Calculated properties

AgGa2Al intermetallic (P3m1) was studied in r2SCAN, where its average volume per atom equals 17 Å³/atom.

C22H28K2O14 (P-1) was studied in r2SCAN+rVV10, where its average volume per atom equals 9 Å³/atom.

NiPt2Zn intermetallic (Cmmm) was studied in r2SCAN, where its average volume per atom equals 14 Å³/atom.

TiTa5Nb4 (C2/m) was studied in r2SCAN, where its average volume per atom equals 18 Å³/atom.

Within r2SCAN, LaAcN2 (lanthanum actinium nitride) (R-3m) is found to have an average volume per atom of 20 Å³/atom.

Within r2SCAN, Au3Al intermetallic (Immm) is found to have an average volume per atom of 17 Å³/atom.

La12Ni2Ir5 intermetallic (C2/m) was studied in r2SCAN, where its average volume per atom equals 29 Å³/atom.

Ag2MgCl6 (P21/c) was studied in r2SCAN+rVV10, where its average volume per atom equals 23 Å³/atom.

Ca3Ni4Ge2 (C2/m) was studied in r2SCAN, where its average volume per atom equals 18 Å³/atom.

YICl (C2/m) was studied in r2SCAN+rVV10, where its average volume per atom equals 31 Å³/atom.

Within r2SCAN, U2Sn2S7 (Imm2) is found to have an average volume per atom of 22 Å³/atom.

CmAlH6 (R-3m) was studied in r2SCAN, where its average volume per atom equals 9 Å³/atom.